{"compound": "missing O atom with added Cl near the SiO2/Si3N4 interface", "system": "a-Si3N4 side of interface 1, d = 0.2 Å", "method": "DFT-r2SCAN", "remark": "one site in one model; not checked against measurements", "binding energy with respect to atomic Cl (positive = exothermic binding), q = 0 → 0 [eV]": 1.64, "Cl binding energy with EF at the valence band edge of a-Si3N4 (free-atom reference, positive = bound) [eV]": 3.37}